DFT (PBE) run on LaYScAlO6 [R3], biaxially strained by +0.8% in the (10-10) plane finished: calculated band gap = 4.5 eV
DFT-LDA run on SiSn [P63mc], +0.5% biaxial strain in the (0001) plane finished: energy relative to the unstrained cell = 0.621 meV/atom, mean in-plane stress, positive in tension = 0.737 GPa
DFT (PBE) run on InSbTe3, sheet (remark: doubtful) finished: ionization energy = 4.8 eV
SevenNet-l3i5 (machine-learned potential) run on mercury magnesium sulfide HgMgS2 [P3m1], ε_[0001] = +1%, uniaxial finished: energy relative to the unstrained cell = 0.471 meV/atom, uniaxial stress, positive in tension = 0.606 GPa
PET-OMAD-S+D3(BJ) (machine-learned potential) run on Ga5P3As2 [I-4m2] finished: energy of formation = -0.3 eV/atom
DFT-LDA run on BiNbS2Se2 [P3m1] finished: density of states within about 0.2 eV of the Fermi level = 0.784 states/eV per atom
GW (G₀W₀@PBEsol) run on ZrSiO4 [Cmmm] finished: calculated band gap = 3.2 eV; vs observed: ZrSiO4 (amorphous): band gap 6.0 eV
PBE+D3 run on cubic LaAlO3 [Pm-3m] finished: calculated band gap = 3.5 eV; vs observed: LaAlO3 (perovskite, R-3c): band gap 5.6 eV